DFT results

With HISS, we obtain for the oxygen vacancy (V_O) with adjacent lanthanum-for-hafnium substitution (2 La for 2 Hf) near the interface of amorphous SiO2 with amorphous HfO2 (5.5 Å into the amorphous HfO2 from interface 1) (remark: one site in one model; the glass itself may hold the carrier; includes a wider rearrangement of the stack; the same calculation in HSE06 missed its lab check) an ε(-1/-2) − E_VBM, a-HfO2 of 5.43 eV.